First-principles data

formula & space group & functional & result & lab value \\
\hline
Ag$_2$AlBO$_4$ & I$\bar{4}$, tetragonal & r2SCAN & elastic constant (C11) 239 GPa; elastic constant (C12) 113 GPa; elastic constant (C13) 137 GPa; elastic constant (C33) 185 GPa; elastic constant (C44) 52.8 GPa; elastic constant (C66) 41.9 GPa & - \\
beta-BaB$_2$O$_4$ & - & r2SCAN & elastic constant (C11) 133 GPa; elastic constant (C12) 69.1 GPa; elastic constant (C13) 27.9 GPa; elastic constant (C33) 56.1 GPa; elastic constant (C44) 2.0 GPa; elastic constant (C14) -4.1 GPa & C11 123.8 GPa (β, single crystal, 298 K), C12 60.3 GPa (β, single crystal, 298 K), C13 49.4 GPa (β, single crystal, 298 K), C33 53.3 GPa (β, single crystal, 298 K), C44 7.8 GPa (β, single crystal, 298 K) \\
Ag$_2$CdSiTeSe$_3$ & Cm, monoclinic & r²SCAN+rVV10 and r²SCAN & elastic constant (C46) 0.1 GPa & - \\
Rb$_2$LiVO$_4$ & Cmc2$_1$, orthorhombic & r2SCAN & elastic constant (C44) 9.6 GPa; elastic constant (C55) 1.7 GPa; elastic constant (C66) 6.4 GPa & - \\
Ca$_4$GdO(BO$_3$)$_3$ & Cm, monoclinic & r²SCAN and HSE06 & elastic constant (C46) 4.5 GPa & - \\
C2H4AgN5O5 & Cc & r²SCAN+rVV10 and r²SCAN & elastic constant (C46) 1.0 GPa & - \\
Sr2CaP2 & Cmc21 & r²SCAN+rVV10 and r²SCAN & elastic constant (C11) 85.7 GPa; elastic constant (C12) 27.8 GPa; elastic constant (C13) 28.5 GPa; elastic constant (C22) 69.3 GPa; elastic constant (C23) 29.8 GPa; elastic constant (C33) 52.2 GPa & - \\
Ba$_2$VOF$_6$ & Cc, monoclinic & r²SCAN+U and HSE06 & elastic constant (C44) 32.5 GPa; elastic constant (C55) 30.2 GPa; elastic constant (C66) 31.7 GPa; elastic constant (C15) -11.3 GPa; elastic constant (C25) 2.8 GPa; elastic constant (C35) -6.1 GPa & - \\
KF·2H$_2$O & Pmc2$_1$, orthorhombic & r²SCAN+rVV10 and r²SCAN & elastic constant (C44) 12.9 GPa; elastic constant (C55) 4.7 GPa; elastic constant (C66) 9.5 GPa & - \\
β-NaLiSO$_4$ & - & r2SCAN & elastic constant (C11) 67.7 GPa; elastic constant (C12) 25.0 GPa; elastic constant (C13) 30.4 GPa; elastic constant (C33) 104 GPa; elastic constant (C44) 28.2 GPa; elastic constant (C15) -1.8 GPa & - \\
MnIn$_2$Se$_2$S$_2$ & C2, monoclinic & r²SCAN+rVV10 and PBEsol+U & elastic constant (C11) 72.8 GPa; elastic constant (C12) 30.9 GPa; elastic constant (C13) 12.3 GPa; elastic constant (C22) 49.5 GPa; elastic constant (C23) 27.5 GPa; elastic constant (C33) 54.8 GPa & - \\
rhombohedral B1 Cl2 Cs1 O3 Zn2 & R32, no. 155 & r2SCAN & elastic constant (C11) 90.2 GPa; elastic constant (C12) 38.5 GPa; elastic constant (C13) 22.8 GPa; elastic constant (C33) 32.8 GPa; elastic constant (C44) 6.9 GPa; elastic constant (C14) 4.2 GPa & - \\